Calculations on the $\mathrm{V_{Nd}}$ defect in Na$_{3}$NdSc$_{2}$Te$_{6}$ in C2/m, no. 12 (growth conditions most conducive to defect formation) with r2SCAN+rVV10 with HSE06 band edges (remark: further charges may be stable) yield an energy of formation for net charge +3 with the electron chemical potential at the VBM of 1.55 eV, an energy of formation for net charge +1 with the electron chemical potential at the VBM of 1.31 eV, an energy of formation for net charge -1 with the electron chemical potential at the VBM of 2.43 eV, an energy of formation for net charge -2 with the electron chemical potential at the VBM of 2.81 eV and an energy of formation for net charge -3 with the electron chemical potential at the VBM of 3.45 eV.
Calculations on the $\mathrm{B_{C}}$ defect in Sc$_{2}$CF$_{2}$ in P$\bar{3}$m1, no. 164 (growth conditions most conducive to defect formation) with r2SCAN+rVV10 with HSE06 band edges yield an energy of formation for net charge +1 with the electron chemical potential at the VBM of 0.89 eV, an energy of formation for net charge 0 with the electron chemical potential at the VBM of 1.42 eV and an energy of formation for net charge -1 with the electron chemical potential at the VBM of 2.51 eV.
With r2SCAN+rVV10, we obtain for the (010) surface of CuAlCOCl4 in P-1 (ending in half a plane of Cl over O) a shift of the outer Cl atoms toward the vacuum, relative to the slab midplane of -0.08 angstrom.
Calculations on ZrSe$_{2}$I$_{2}$ in C2/m, no. 12 with r2SCAN+rVV10 yield a calculated monolayer bandgap E$_{g}$ of 1.65 eV, a calculated smallest direct gap of the isolated layer of 1.65 eV and a calculated monolayer bandgap with SOC of 1.52 eV.